First-principles data

Task: estimate the transition-state theory with Eckart tunneling on ωB97M-V//ωB97X-D3(BJ) result for the gas-phase protolysis MoO2(acac)2 + H2O2 → MoO2(acac)(OOH) + Hacac (Hacac: acetylacetone (enol), acac: acetylacetonate) (remark: this method missed its lab check on rates).
Answer: common logarithm of the high-pressure limiting rate coefficient in cm³ molecule⁻¹ s⁻¹ at 100 °C -15.4, common logarithm of the high-pressure limiting rate coefficient in cm³ molecule⁻¹ s⁻¹ at 200 °C -15.2, common logarithm of the high-pressure limiting rate coefficient in cm³ molecule⁻¹ s⁻¹ at 300 °C -15.1 and common logarithm of the high-pressure limiting rate coefficient in cm³ molecule⁻¹ s⁻¹ at 400 °C -15.0

Q: What does transition-state theory with Eckart tunneling on ωB97M-V//ωB97X-D3(BJ) give for the gas-phase silylation reaction IrCl(CO)3 + SiH2Cl2 → Ir(SiHCl2)(CO)3 + HCl (remark: not checked against measurements)?
A: The common logarithm of the high-pressure limiting rate coefficient in cm³ molecule⁻¹ s⁻¹ at 100 °C is -21.4, the common logarithm of the high-pressure limiting rate coefficient in cm³ molecule⁻¹ s⁻¹ at 200 °C is -20.0, the common logarithm of the high-pressure limiting rate coefficient in cm³ molecule⁻¹ s⁻¹ at 300 °C is -19.1 and the common logarithm of the high-pressure limiting rate coefficient in cm³ molecule⁻¹ s⁻¹ at 400 °C is -18.4.

Task: estimate the transition-state theory with Eckart tunneling on PW6B95-D3(BJ)//ωB97X-D3(BJ) result for the gas-phase protolysis Rh(Me-amd)(CO)2 + PH3 → Rh(PH2)(CO)2 + HMe-amd (HMe-amd: N,N'-dimethylacetamidine, Me-amd: N,N'-dimethylacetamidinate) (remark: the same calculation in ωB97M-V missed its lab check on rates).
Answer: common logarithm of the high-pressure limiting rate coefficient in cm³ molecule⁻¹ s⁻¹ at 100 °C -19.6, common logarithm of the high-pressure limiting rate coefficient in cm³ molecule⁻¹ s⁻¹ at 200 °C -18.4, common logarithm of the high-pressure limiting rate coefficient in cm³ molecule⁻¹ s⁻¹ at 300 °C -17.6 and common logarithm of the high-pressure limiting rate coefficient in cm³ molecule⁻¹ s⁻¹ at 400 °C -17.0

Task: estimate the transition-state theory with Eckart tunneling on ωB97M-V//ωB97X-D3(BJ) result for the reaction of Hf(N(CH3)2)4 with SiH(CH3)3 in the gas phase to give HfH(N(CH3)2)3 and Si(CH3)3(N(CH3)2) (remark: not checked against measurements).
Answer: common logarithm of the high-pressure limiting rate coefficient in cm³ molecule⁻¹ s⁻¹ at 100 °C -23.5, common logarithm of the high-pressure limiting rate coefficient in cm³ molecule⁻¹ s⁻¹ at 200 °C -22.1, common logarithm of the high-pressure limiting rate coefficient in cm³ molecule⁻¹ s⁻¹ at 300 °C -21.1 and common logarithm of the high-pressure limiting rate coefficient in cm³ molecule⁻¹ s⁻¹ at 400 °C -20.4

Q: What does transition-state theory with Eckart tunneling on ωB97M-V//ωB97X-D3(BJ) give for the protonolysis reaction TaH2F3(g) + H2(g) → TaH3F2(g) + HF(g) (remark: this method missed its lab check on rates)?
A: The common logarithm of the high-pressure limiting rate coefficient in cm³ molecule⁻¹ s⁻¹ at 100 °C is -31.7, the common logarithm of the high-pressure limiting rate coefficient in cm³ molecule⁻¹ s⁻¹ at 200 °C is -27.5, the common logarithm of the high-pressure limiting rate coefficient in cm³ molecule⁻¹ s⁻¹ at 300 °C is -24.8 and the common logarithm of the high-pressure limiting rate coefficient in cm³ molecule⁻¹ s⁻¹ at 400 °C is -22.9.

Q: What does transition-state theory with Eckart tunneling on PW6B95-D3(BJ)//ωB97X-D3(BJ) give for the gas-phase reaction of CpNi(allyl) with SiCl(CH3)3 to give CpNiCl and Si(CH2CHCH2)(CH3)3 (remark: not checked against measurements; needs a change of spin, so may be far slower; a path in another spin may be far faster)?
A: The log10 of the HPL rate coefficient (cm³ molecule⁻¹ s⁻¹) on the triplet PES at 100 °C is -34.0, the log10 of the HPL rate coefficient (cm³ molecule⁻¹ s⁻¹) on the triplet PES at 200 °C is -29.9, the log10 of the HPL rate coefficient (cm³ molecule⁻¹ s⁻¹) on the triplet PES at 300 °C is -27.2 and the log10 of the HPL rate coefficient (cm³ molecule⁻¹ s⁻¹) on the triplet PES at 400 °C is -25.3.

Task: estimate the transition-state theory with Eckart tunneling on PW6B95-D3(BJ)//ωB97X-D3(BJ) result for the exchange reaction TiH3I(g) + SiH4(g) → TiH4(g) + SiH3I(g) (remark: not checked against measurements).
Answer: common logarithm of the high-pressure limiting rate coefficient in cm³ molecule⁻¹ s⁻¹ at 100 °C -27.0, common logarithm of the high-pressure limiting rate coefficient in cm³ molecule⁻¹ s⁻¹ at 200 °C -23.2, common logarithm of the high-pressure limiting rate coefficient in cm³ molecule⁻¹ s⁻¹ at 300 °C -20.8 and common logarithm of the high-pressure limiting rate coefficient in cm³ molecule⁻¹ s⁻¹ at 400 °C -19.1

Q: What does transition-state theory with Eckart tunneling on PW6B95-D3(BJ)//ωB97X-D3(BJ) give for the gas-phase oxidative addition WCp2 + Cl2 → WCp2Cl2 (remark: the same calculation in ωB97M-V missed its lab check on rates; needs a change of spin, so may be far slower; overstated, as the saddle lies below the reactants; may be far slower at low pressure; strong spin-orbit coupling is left out)?
A: The log10 of the HPL rate coefficient (cm³ molecule⁻¹ s⁻¹) on the triplet PES at 100 °C is -11.0, the log10 of the HPL rate coefficient (cm³ molecule⁻¹ s⁻¹) on the triplet PES at 200 °C is -11.3, the log10 of the HPL rate coefficient (cm³ molecule⁻¹ s⁻¹) on the triplet PES at 300 °C is -11.5 and the log10 of the HPL rate coefficient (cm³ molecule⁻¹ s⁻¹) on the triplet PES at 400 °C is -11.6.

Task: estimate the transition-state theory with Eckart tunneling on CCSD(T)//ωB97X-D3(BJ) result for the gas-phase protolysis RuH(O)F3 + H2 → RuH2(O)F2 + HF (remark: the same calculation in ωB97M-V missed its lab check on rates; a species has a lower, rearranged form; its basis overbinds saddles with such heavy atoms, so the barrier is probably too low).
Answer: common logarithm of the high-pressure limiting rate coefficient in cm³ molecule⁻¹ s⁻¹ at 100 °C -25.8, common logarithm of the high-pressure limiting rate coefficient in cm³ molecule⁻¹ s⁻¹ at 200 °C -22.9, common logarithm of the high-pressure limiting rate coefficient in cm³ molecule⁻¹ s⁻¹ at 300 °C -21.0 and common logarithm of the high-pressure limiting rate coefficient in cm³ molecule⁻¹ s⁻¹ at 400 °C -19.7

Task: estimate the transition-state theory with Eckart tunneling on r2SCAN-D4//ωB97X-D3(BJ) result for the gas-phase protolysis SiCl(CH3)2(OCH3) + CH3OH → SiCl(CH3)(OCH3)2 + CH4 (remark: the same calculation in ωB97M-V missed its lab check on rates).
Answer: common logarithm of the high-pressure limiting rate coefficient in cm³ molecule⁻¹ s⁻¹ at 100 °C -35.3, common logarithm of the high-pressure limiting rate coefficient in cm³ molecule⁻¹ s⁻¹ at 200 °C -31.2, common logarithm of the high-pressure limiting rate coefficient in cm³ molecule⁻¹ s⁻¹ at 300 °C -28.4 and common logarithm of the high-pressure limiting rate coefficient in cm³ molecule⁻¹ s⁻¹ at 400 °C -26.4

Q: What does transition-state theory with Eckart tunneling on r2SCAN-D4//ωB97X-D3(BJ) give for Cu(iPr-amd) + O → Cu(CH3CH(CH3)NC(CH2)NCH(CH3)CH3) + OH (gas-phase abstraction) (iPr-amd: N,N'-diisopropylacetamidinate) (remark: not checked against measurements; in ωB97M-V at 300 °C it's limited by collisions, so only an upper bound; overstated, as the saddle lies below the reactants; the pair may be trapped as a complex)?
A: The common logarithm of the high-pressure limiting rate coefficient in cm³ molecule⁻¹ s⁻¹ at 100 °C is -9.2, the common logarithm of the high-pressure limiting rate coefficient in cm³ molecule⁻¹ s⁻¹ at 200 °C is -9.2, the common logarithm of the high-pressure limiting rate coefficient in cm³ molecule⁻¹ s⁻¹ at 300 °C is -9.1 and the common logarithm of the high-pressure limiting rate coefficient in cm³ molecule⁻¹ s⁻¹ at 400 °C is -9.1.

Q: What does transition-state theory with Eckart tunneling on PBE0-D3(BJ)//ωB97X-D3(BJ) give for the exchange reaction SiCl(CH3)3(g) + GeH4(g) → SiH(CH3)3(g) + GeH3Cl(g) (remark: not checked against measurements)?
A: The common logarithm of the high-pressure limiting rate coefficient in cm³ molecule⁻¹ s⁻¹ at 100 °C is -41.4, the common logarithm of the high-pressure limiting rate coefficient in cm³ molecule⁻¹ s⁻¹ at 200 °C is -35.4, the common logarithm of the high-pressure limiting rate coefficient in cm³ molecule⁻¹ s⁻¹ at 300 °C is -31.5 and the common logarithm of the high-pressure limiting rate coefficient in cm³ molecule⁻¹ s⁻¹ at 400 °C is -28.7.

Q: What does transition-state theory with Eckart tunneling on PW6B95-D3(BJ)//ωB97X-D3(BJ) give for the protonolysis reaction SiCl(CH3)3(g) + HBr(g) → SiBrCl(CH3)2(g) + CH4(g) (remark: the same calculation in ωB97M-V missed its lab check on rates)?
A: The common logarithm of the high-pressure limiting rate coefficient in cm³ molecule⁻¹ s⁻¹ at 100 °C is -33.0, the common logarithm of the high-pressure limiting rate coefficient in cm³ molecule⁻¹ s⁻¹ at 200 °C is -28.8, the common logarithm of the high-pressure limiting rate coefficient in cm³ molecule⁻¹ s⁻¹ at 300 °C is -26.1 and the common logarithm of the high-pressure limiting rate coefficient in cm³ molecule⁻¹ s⁻¹ at 400 °C is -24.2.

Task: estimate the transition-state theory with Eckart tunneling on r2SCAN-D4//ωB97X-D3(BJ) result for the gas-phase protolysis SiCl4 + HBr → SiBrCl3 + HCl (remark: the same calculation in ωB97M-V missed its lab check on rates).
Answer: common logarithm of the high-pressure limiting rate coefficient in cm³ molecule⁻¹ s⁻¹ at 100 °C -34.6, common logarithm of the high-pressure limiting rate coefficient in cm³ molecule⁻¹ s⁻¹ at 200 °C -30.0, common logarithm of the high-pressure limiting rate coefficient in cm³ molecule⁻¹ s⁻¹ at 300 °C -26.9 and common logarithm of the high-pressure limiting rate coefficient in cm³ molecule⁻¹ s⁻¹ at 400 °C -24.7

Task: estimate the transition-state theory with Eckart tunneling on ωB97M-V//ωB97X-D3(BJ) result for the protonolysis reaction TaBr4I(g) + HI(g) → TaBr3I2(g) + HBr(g) (remark: this method missed its lab check on rates).
Answer: common logarithm of the high-pressure limiting rate coefficient in cm³ molecule⁻¹ s⁻¹ at 100 °C -18.4, common logarithm of the high-pressure limiting rate coefficient in cm³ molecule⁻¹ s⁻¹ at 200 °C -17.4, common logarithm of the high-pressure limiting rate coefficient in cm³ molecule⁻¹ s⁻¹ at 300 °C -16.8 and common logarithm of the high-pressure limiting rate coefficient in cm³ molecule⁻¹ s⁻¹ at 400 °C -16.3

Task: estimate the transition-state theory with Eckart tunneling on PW6B95-D3(BJ)//ωB97X-D3(BJ) result for the gas-phase abstraction Sc(acac)3 + OH → Sc(CH3C(O)CHC(CH2)O)(acac)2 + H2O (acac: acetylacetonate) (remark: not checked against measurements; overstated, as the saddle lies below the reactants).
Answer: common logarithm of the high-pressure limiting rate coefficient in cm³ molecule⁻¹ s⁻¹ at 100 °C -10.9, common logarithm of the high-pressure limiting rate coefficient in cm³ molecule⁻¹ s⁻¹ at 200 °C -11.4, common logarithm of the high-pressure limiting rate coefficient in cm³ molecule⁻¹ s⁻¹ at 300 °C -11.6 and common logarithm of the high-pressure limiting rate coefficient in cm³ molecule⁻¹ s⁻¹ at 400 °C -11.8

Task: estimate the transition-state theory with Eckart tunneling on PBE0-D3(BJ)//ωB97X-D3(BJ) result for the protonolysis reaction BCl2OH(g) + H2O(g) → BCl(OH)2(g) + HCl(g) (remark: the same calculation in ωB97M-V missed its lab check on rates).
Answer: common logarithm of the high-pressure limiting rate coefficient in cm³ molecule⁻¹ s⁻¹ at 100 °C -18.9, common logarithm of the high-pressure limiting rate coefficient in cm³ molecule⁻¹ s⁻¹ at 200 °C -17.8, common logarithm of the high-pressure limiting rate coefficient in cm³ molecule⁻¹ s⁻¹ at 300 °C -17.0 and common logarithm of the high-pressure limiting rate coefficient in cm³ molecule⁻¹ s⁻¹ at 400 °C -16.4

Task: estimate the transition-state theory with Eckart tunneling on PW6B95-D3(BJ)//ωB97X-D3(BJ) result for the exchange reaction Al(CH3)2Cl(g) + SiH(CH3)3(g) → AlH(CH3)Cl(g) + Si(CH3)4(g) (remark: not checked against measurements).
Answer: common logarithm of the high-pressure limiting rate coefficient in cm³ molecule⁻¹ s⁻¹ at 100 °C -28.2, common logarithm of the high-pressure limiting rate coefficient in cm³ molecule⁻¹ s⁻¹ at 200 °C -25.5, common logarithm of the high-pressure limiting rate coefficient in cm³ molecule⁻¹ s⁻¹ at 300 °C -23.7 and common logarithm of the high-pressure limiting rate coefficient in cm³ molecule⁻¹ s⁻¹ at 400 °C -22.5

Q: What does transition-state theory with Eckart tunneling on r2SCAN-D4//ωB97X-D3(BJ) give for the gas-phase protolysis Pt(CH3)(OH)(CO)2 + H2O → Pt(OH)2(CO)2 + CH4 (remark: the same calculation in ωB97M-V missed its lab check on rates)?
A: The common logarithm of the high-pressure limiting rate coefficient in cm³ molecule⁻¹ s⁻¹ at 100 °C is -37.6, the common logarithm of the high-pressure limiting rate coefficient in cm³ molecule⁻¹ s⁻¹ at 200 °C is -32.7, the common logarithm of the high-pressure limiting rate coefficient in cm³ molecule⁻¹ s⁻¹ at 300 °C is -29.4 and the common logarithm of the high-pressure limiting rate coefficient in cm³ molecule⁻¹ s⁻¹ at 400 °C is -27.0.